First-principles data

[HSE06] Ge31Te41.4Se27.6 glass (at.%) (remark: a learned potential made the glass): calculated band gap excluding tail states = 1.506 eV
[HSE06] Ge18Sb22S60 glass (at.%) (remark: a learned potential made the glass): calculated band gap excluding tail states = 2.566 eV
[HSE06] Ge31Si20Se8.8S40.2 glass (at.%) (remark: a learned potential made the glass): calculated band gap excluding tail states = 2.206 eV
[HSE06] Si20As26S54 glass (at.%) (remark: a learned potential made the glass): calculated band gap excluding tail states = 2.940 eV
[HSE06] Si11Sb17Te50.4S21.6 glass (at.%) (remark: a learned potential made the glass): calculated band gap excluding tail states = 1.556 eV
[HSE06] Ge30Sb13Se44.5S12.5 glass (at.%) (remark: a learned potential made the glass): calculated band gap excluding tail states = 1.980 eV
[HSE06] Ga14Ge17As9Te28.8Se31.2 glass (at.%) (remark: a learned potential made the glass): calculated band gap excluding tail states = 1.680 eV
[HSE06] amorphous Ge28Si17Sb8S29.1Te17.9 (remark: a learned potential made the glass): calculated band gap excluding tail states = 1.779 eV
[HSE06] amorphous As33Si19Te48 (remark: a learned potential made the glass): calculated band gap excluding tail states = 1.535 eV
[HSE06] Ge34Te56.1Se9.9 glass (at.%) (remark: a learned potential made the glass): calculated band gap excluding tail states = 1.318 eV
[HSE06] amorphous Si18Ge9S73 (remark: a learned potential made the glass): calculated band gap excluding tail states = 3.583 eV
[HSE06] amorphous Ge13Ga8Te41.1Se37.9 (remark: a learned potential made the glass): calculated band gap excluding tail states = 1.589 eV